Simulation summary

HSE06 hybrid DFT gives a neutral vacant S site (Va_S) in Hg6S2Se3Te (space group P-4m2) (24-atom cell, chemical potentials of the pure elements) (remark: doubtful: it includes the strain energy of another functional's geometry) a defect formation energy of 1.04 eV.
PET-MAD-S 1.6 (machine-learned potential) gives a neutral vacant P site (Va_P) (5-fold site) in Sc3Rh7P4 (space group C2/m) (28-atom cell, chemical potentials of the pure elements) a defect formation energy of 3.85 eV.
r2SCAN meta-GGA predicts that a neutral vacant Rh site (Va_Rh) (12-fold site) in Ce4Rh12Si (space group Im-3m) (34-atom cell, chemical potentials of the pure elements) has a defect formation energy of 1.42 eV.
optB86b-vdW gives a neutral vacant Mg site (Va_Mg) (5-fold site) in CaMg4Rh (space group Pmma) (24-atom cell, chemical potentials of the pure elements) (remark: doubtful: it includes the strain energy of another functional's geometry) a defect formation energy of 1.49 eV.
r2SCAN meta-GGA predicts that a neutral vanadium-on-Ni antisite defect (site 1 of 3) in VNi7 (space group P-6m2) (supercell size: 24 atoms, chemical potential limit: Ni-rich) has a defect formation energy of -1.18 eV.
optB86b-vdW gives a neutral Y-on-K antisite defect (Y_K) (site 2 of 2) in K2YBiS4 (space group P2/m) (32-atom cell, chemical potentials of the pure elements) (remark: doubtful: it includes the strain energy of another functional's geometry) a defect formation energy of 1.53 eV.
PET-OMAD-S (machine-learned potential) predicts that a neutral vacant S site (Va_S) (next to 1 Nb and 2 Ta) in Ta2NbMoS8 (space group Pmm2) (24-atom cell, chemical potentials of the pure elements) (remark: doubtful: it includes the strain energy of another functional's geometry) has a defect formation energy of 2.79 eV.
AM05 predicts that the neutral Bi self-interstitial (Bi_i) in ordered Cs0.5Rb0.5CaBi (space group P4mm) (24-atom cell, chemical potentials of the pure elements) (remark: doubtful: it includes the strain energy of another functional's geometry) has a defect formation energy of 1.01 eV.